| Formula | Space group | System | Method | Result |
|---|---|---|---|---|
| orthorhombic Al₂ZnCu₃ | Imma, #74 | - | DFT-r2SCAN | distance from zinc to the furthest atom in its first coordination sphere 2.559 Å |
| monoclinic Pb₂Zn₂KRb₃ | Pm, #6 | -1.5% biaxial strain in the (001) plane | DFT-r2SCAN | distance from zinc to the furthest atom in its first coordination sphere 2.658 Å; ε_⊥ (normal to the (001) plane) 2.064 % |
| Au2ZnSiSe4 | Pmn21 | - | DFT-r2SCAN | distance from zinc to the furthest atom in its first coordination sphere 3.008 Å |
| wurtzite-kesterite ZnAg₂SiS₄ | - | at 1.5 GPa | DFT-HSE06 | distance from zinc to the furthest atom in its first coordination sphere 2.357 Å; relative volume variation -2.265 % |
| ZnSnBi2 | Pmmn | -2% uniaxial strain along [001] | DFT-r2SCAN | distance from zinc to the furthest atom in its first coordination sphere 3.462 Å; mean strain normal to the load axis 0.797 % |
| orthorhombic Zn₁₁Mn₃ | Immm, #71 | -3% biaxial strain in the (001) plane | DFT-PBEsol | distance from zinc to the furthest atom in its first coordination sphere 2.814 Å; ε_⊥ (normal to the (001) plane) 1.851 % |
| zeta-Zn₁₃Fe | - | +2.4% biaxial strain in the (001) plane | DFT-r2SCAN | distance from zinc to the furthest atom in its first coordination sphere 3.079 Å; ε_⊥ (normal to the (001) plane) -1.883 % |
| monoclinic Pb₂SnZn₆Sc₆ | C2/m, #12 | at 3 GPa | DFT-r2SCAN | distance from zinc to the furthest atom in its first coordination sphere 2.896 Å; relative volume variation -3.521 % |